DFT results

compound; symmetry; method; remark; formation energy referenced to the I4/mcm phases of InTe and GaTe [meV per atom]
orthorhombic ordered In0.5Ga0.5Te; I222, No. 23; MACE-MPA-0 (machine-learned potential); doubtful: the cell and its end members may not have kept one structure; 10.39
InGa3Te4; I422; optB86b-vdW; doubtful: it includes the strain energy of another functional's geometry; -16.08